## tetragonal scandium bismuth telluride (Sc5Bi4Te) (I4/m), (110)-oriented surface, terminated by ScTe over ScBi
r2SCAN+rVV10 results
work function Φ: 3.27 eV

## cubic tungsten iron carbide (W6Fe6C) (Fd-3m), (110)-oriented surface, terminated by W2Fe3C over Fe
r2SCAN results
work function Φ: 4.30 eV